- InGaZnO4 (P2/m), defect pair of an oxygen vacancy and tin replacing gallium, no cation disorder, O site with first shell of 2 Ga + 2 Zn at mean distance 1.99 Å, net spin moment 1 μB in charge state +2 and 0 μB in charge state +1: DD-r2SCAN (remark: one charge is never the lowest (negative U); the pair isn't bound at some charges; such barriers missed their lab check, and real ones can be far lower) classical capture barrier from the configuration-coordinate curves (electron capture at charge +2) 0.47 eV, Marcus capture barrier (electron capture at charge +2) 0.41 eV, classical capture barrier from the configuration-coordinate curves (hole capture at charge +1) 0.09 eV, Marcus capture barrier (hole capture at charge +1) 0.07 eV
- α-quartz SiO2(0001) at a coverage of 9.7 F nm⁻², etch step (*O)SiF3 + FNO(g) → *ONO + SiF4(g) (FNO breaking the last Si-O back bond; once the site has reacted with 1 HF), supercell cross-section 1.44 nm²: transition-state theory on HSE06-D3(BJ)//r2SCAN+rVV10 with a CCSD(T) cluster correction (remark: r2SCAN+rVV10 missed its lab check on barriers; a lower path may exist) log10 of the rate of crossing the barrier in s⁻¹ (from the gas at 1 Torr, per free site, 25 °C) -16.8, log10 of the rate of crossing the barrier in s⁻¹ (from the gas at 1 Torr, per free site, 250 °C) -9.6, log10 of the rate of crossing the barrier in s⁻¹ (from the gas at 1 Torr, per free site, 600 °C) -5.6, log10 of the rate constant of crossing the barrier in s⁻¹ (from the adsorbed state, 25 °C) -8.1
- clean Ru(0001), reaction Hf(NMe2)4 → Hf(NMe2)3* + NMe2* (Hf(NMe2)4 = tetrakis(dimethylamido)hafnium) at a full inhibitor layer of benzotriazole (bound by benzotriazole → C6H5N3*; 1.9 per nm²), simulation cell cross-section 1.57 nm²: optB88-vdW//r2SCAN+rVV10 (remark: not checked against measurements; an unconfirmed saddle) transition-state energy (relative to the separated reactants) -0.76 eV, activation barrier (from the adsorbed state) 0.53 eV, shift of the transition-state energy by the inhibitor (inhibited less uninhibited surface, each at its best site) 1.80 eV
- SiMe2(NMe2)2 adsorbed on Ir(111), with a quarter layer of O in fcc hollows (2×2), adsorbed as the whole molecule, 0.98 per square nanometre: r2SCAN+rVV10 shortest bond from adsorbate H to surface Ir 1.87 Å, largest change in C-H bond length on adsorption 0.089 Å, largest change in C-N bond length on adsorption -0.048 Å, largest change in Si-N bond length on adsorption 0.031 Å
- H-terminated Si(001)-2×1 (except at the reaction site), reaction B(CH3)3(g) → B(CH3)2* + CH3* (dissociative adsorption) at the two atoms of one dimer (bare Si and bare Si), slab area 2.36 nm² per cell: transition-state theory on HSE06-D3(BJ)//r2SCAN+rVV10 (remark: r2SCAN+rVV10 missed its lab check on barriers) log10 of the rate of crossing the barrier in s⁻¹ (from the gas at 1 Torr, per free site, 400 °C) 2.7, log10 of the rate of crossing the barrier in s⁻¹ (from the gas at 1 Torr, per free site, 600 °C) 2.1, log10 of the rate of crossing the barrier in s⁻¹ (from the gas at 1 Torr, per free site, 800 °C) 1.8, log10 of the rate of crossing the barrier in s⁻¹ (from the gas at 1 Torr, per free site, 1000 °C) 1.6, log10 of the rate constant of crossing the barrier in s⁻¹ (from the adsorbed state, 400 °C) 11.5, log10 of the rate constant of crossing the barrier in s⁻¹ (from the adsorbed state, 600 °C) 11.6
- GaN(10-10), with one NH2 on each top Ga and one H on each top N, band of the scissor of NH2 bonded to Ga (6 modes per cell), 1.0 nm² cell: rev-vdW-DF2 harmonic wavenumber (intensity-weighted mean) 1514 cm-1
- slab model of the monoclinic ZrO2 (010) surface (P21/c, free-standing, 6 cation layers), adsorbate density 1 NH3/27 Å² on each face: LDA on r2SCAN+rVV10 geometries (remark: not checked against measurements; sensitive to the arrangement of H) magnitude of the difference between its faces' vacuum levels 0.00 eV
- freestanding HfO2 membrane with (100) faces and 8 cation layers, derived from the tetragonal P42/nmc polymorph, Miller indices referred to a 3.6 × 3.6 × 5.2 Å cell, 3 HCl adsorbed per 37 Å² surface cell on each side: one-shot HSE06 on r2SCAN+rVV10 orbitals and geometries (remark: not checked against measurements) surface energy (mean of both faces, relative to the crystal and free HCl at 0 K) -0.2 J/m2, energy relative to the bulk monoclinic (P21/c) phase and free HCl at 0 K 84.7 meV per cation, energy of the crystal that it was cut from relative to the bulk monoclinic (P21/c) phase 155.5 meV per cation